DFT results

TaPSe [Immm, #71] was studied in hybrid DFT (HSE06), where its density of states within about 0.4 eV of the Fermi energy equals 0.262 states/eV per atom. Within DFT-PBEsol, ZrIrAuIn [F-43m, #216] (remark: without LO-TO splitting) is found to have a highest-frequency Γ mode without LO–TO splitting of 164 1/cm. Hf3Se2 [I4/mmm, #139] was studied in DFT (LDA) (remark: without LO-TO splitting), where its highest-frequency Γ mode without LO–TO splitting equals 203 1/cm. Within r2SCAN+D3(BJ), KTlSeS [Ima2] is found to have a formation energy of -0.85 eV atom⁻¹. Within PET-OMat-S (machine-learned potential), Ni2Cd3 [P-3m1, #164] (at the lattice parameters of Pd2Cd3) (remark: without LO-TO splitting) is found to have a highest-frequency Γ mode without LO–TO splitting of 156 1/cm. Within HSE06+D3, Ca2In2S5 [P-3m1, #164] (under biaxial strain of +1.6% in the (0001) plane) is found to have a lowest q = 0 optical phonon frequency ν_opt (minus sign if imaginary) of 27.91 1/cm. Within DFT-PBEsol, Ti2Se [P63/mmc, #194] (at the lattice parameters of Ti2S) is found to have a lowest q = 0 optical phonon frequency ν_opt (minus sign if imaginary) of 105.6 1/cm. Tl2WO4 [I-42m] was studied in DFT-PBEsol, where its average high-frequency dielectric constant equals 3.240, its zero-frequency electronic refractive index (directional average) equals 1.800, its signed birefringence (n_ε − n_ω) equals 0.021 and its lowest q = 0 optical phonon frequency ν_opt (minus sign if imaginary) equals 15.75 1/cm. Experiment gives Tl2WO4 (phase not stated) a refractive index of 2.08 (at 589 nm). GaAlSb2 [I-42d] was studied in DFT-PBEsol, where its v_t (polycrystal) equals 2.482 km/s and its Debye temperature from elastic wave velocities equals 267.8 K. BaAl2Te4 [Cccm, #66] was studied in PET-OMAD-S (machine-learned potential), where its lowest q = 0 optical phonon frequency ν_opt (minus sign if imaginary) equals 26.03 1/cm. Within hybrid DFT (HSE06), Sr2RuGa [R3m, #160] is found to have an atomic volume of 33.0 A^3/atom. HfCu2In [Fm-3m, #225] was studied in rSCAN, where its density of states within about 0.2 eV of the Fermi energy equals 0.304 states/eV per atom and its average electron speed at the Fermi level equals 7.728 10⁵ m/s.